PBEsol on r²SCAN geometries predicts that the model's only Ta atom bonded to six N and two Ta in the electrode in a stack of amorphous HfO$_{2}$ capacitor with TaN(001) electrodes (remark: atoms' shifts narrowly missed their lab check; one small model of the interface) has an initial-state Ta 4f core-level shift relative to the average line inside the electrode of -0.30 eV.